DFT results

1. 4H-SiC, magnesium-oxygen pair (Mg_{Si}–O_{C}), lowest-energy structure taken separately for each charge: DD-r2SCAN (remark: not checked against measurements) lowest eigenvalue of the elastic dipole tensor in charge state 0 (positive for lattice expansion) 3.7 eV, second-largest principal component of the elastic dipole tensor for charge state 0 (positive if the defect expands the lattice) 6.6 eV, maximum eigenvalue of the elastic dipole tensor P_ij for q = 0 (positive = expansive) 7.7 eV
2. α-quartz SiO2, carbon-sodium pair (C_{Si}–Na_{i}), lowest-energy structure taken separately for each charge: DD-r2SCAN (remark: the pair may not be bound; the supercell may bias an open shell's anisotropy; not checked against measurements) lowest eigenvalue of the elastic dipole tensor in charge state +2, with the Fermi level at the VBM (positive for lattice expansion) -7.4 eV, median eigenvalue of P_ij for q = +2 and E_F = E_v (positive = lattice expansion) -3.1 eV, largest principal value of the elastic dipole tensor in charge state +2 with the Fermi level at the VBM (positive for lattice expansion) 7.7 eV
3. corundum (Al2O3), magnesium-vacancy pair (Mg_{Al}–V_{Al}), lowest-energy structure taken separately for each charge: r²SCAN (remark: the pair may not be bound; the supercell may bias an open shell's anisotropy; not checked against measurements) lowest eigenvalue of the elastic dipole tensor in charge state -2, with the Fermi level at the VBM (positive for lattice expansion) 7.9 eV, median eigenvalue of P_ij for q = -2 and E_F = E_v (positive = lattice expansion) 15.8 eV, largest principal value of the elastic dipole tensor in charge state -2 with the Fermi level at the VBM (positive for lattice expansion) 19.8 eV
4. HfO2 (space group Pca2_1, no. 29), fluorine-yttrium pair (F_{O}–Y_{Hf}), lowest-energy structure taken separately for each charge: DD-r2SCAN (remark: the supercell may bias an open shell's anisotropy; not checked against measurements) lowest eigenvalue of the elastic dipole tensor in charge state +1, with the Fermi level at the VBM (positive for lattice expansion) 5.3 eV, median eigenvalue of P_ij for q = +1 and E_F = E_v (positive = lattice expansion) 10.6 eV, largest principal value of the elastic dipole tensor in charge state +1 with the Fermi level at the VBM (positive for lattice expansion) 16.0 eV
5. cubic ZnS, sulfur–zinc divacancy (V_{S}–V_{Zn}), lowest-energy structure taken separately for each charge: HSE (remark: not checked against measurements) lowest eigenvalue of the elastic dipole tensor in charge state -2, with the Fermi level at the VBM (positive for lattice expansion) -15.6 eV, median eigenvalue of P_ij for q = -2 and E_F = E_v (positive = lattice expansion) -15.6 eV, largest principal value of the elastic dipole tensor in charge state -2 with the Fermi level at the VBM (positive for lattice expansion) -8.7 eV
6. cubic GaAs, tungsten replacing gallium (W_{Ga}), lowest-energy structure taken separately for each charge: HSE (remark: the spin is unsure) lowest eigenvalue of the elastic dipole tensor in charge state 0 (positive for lattice expansion) 0.9 eV, second-largest principal component of the elastic dipole tensor for charge state 0 (positive if the defect expands the lattice) 0.9 eV, maximum eigenvalue of the elastic dipole tensor P_ij for q = 0 (positive = expansive) 2.1 eV
7. diamond cubic Si, gallium-antimony pair (Ga_{Si}–Sb_{Si}), lowest-energy structure taken separately for each charge: r²SCAN lowest eigenvalue of the elastic dipole tensor in charge state 0 (positive for lattice expansion) 8.4 eV, second-largest principal component of the elastic dipole tensor for charge state 0 (positive if the defect expands the lattice) 8.7 eV, maximum eigenvalue of the elastic dipole tensor P_ij for q = 0 (positive = expansive) 8.7 eV
8. monoclinic ZrO2 (space group P2_1/c, no. 14), calcium-fluorine pair (Ca_{Zr}–F_{O}), lowest-energy structure taken separately for each charge: HSE (remark: not checked against measurements) lowest eigenvalue of the elastic dipole tensor in charge state -1, with the Fermi level at the VBM (positive for lattice expansion) 5.6 eV, median eigenvalue of P_ij for q = -1 and E_F = E_v (positive = lattice expansion) 7.6 eV, largest principal value of the elastic dipole tensor in charge state -1 with the Fermi level at the VBM (positive for lattice expansion) 14.0 eV
9. wurtzite AlN, calcium-hafnium pair (Ca_{Al}–Hf_{Al}), lowest-energy structure taken separately for each charge: r²SCAN (remark: not checked against measurements) lowest eigenvalue of the elastic dipole tensor in charge state -1, with the Fermi level at the VBM (positive for lattice expansion) 16.5 eV, median eigenvalue of P_ij for q = -1 and E_F = E_v (positive = lattice expansion) 35.2 eV, largest principal value of the elastic dipole tensor in charge state -1 with the Fermi level at the VBM (positive for lattice expansion) 36.4 eV
10. bixbyite Y2O3, silicon-vacancy pair (Si_{Y}–V_{Y}), lowest-energy structure taken separately for each charge: r²SCAN (remark: not checked against measurements) lowest eigenvalue of the elastic dipole tensor in charge state -2, with the Fermi level at the VBM (positive for lattice expansion) -8.9 eV, median eigenvalue of P_ij for q = -2 and E_F = E_v (positive = lattice expansion) -1.4 eV, largest principal value of the elastic dipole tensor in charge state -2 with the Fermi level at the VBM (positive for lattice expansion) 0.3 eV
11. rhombohedral LaAlO3 (space group R-3c), F on O's site next to a vacancy of La, in its lowest form at each charge: HSEsol (remark: rough, as the host's stress is far from linear; the supercell may bias an open shell's anisotropy; not checked against measurements) lowest eigenvalue of the elastic dipole tensor in charge state -1, with the Fermi level at the VBM (positive for lattice expansion) -3.9 eV, median eigenvalue of P_ij for q = -1 and E_F = E_v (positive = lattice expansion) -0.1 eV, largest principal value of the elastic dipole tensor in charge state -1 with the Fermi level at the VBM (positive for lattice expansion) 2.9 eV